First-principles data

crystal & system & functional & remark & segregation energy at the most stable site, relative to the most stable site in bulk Mo (negative = bound) [eV] \\
\hline
Sn at the Σ11 (113)[1-10] symmetric tilt grain boundary in bcc Mo & 1.01 solute atoms per nm² & DFT (r2SCAN) & this method missed its lab check & -1.29 \\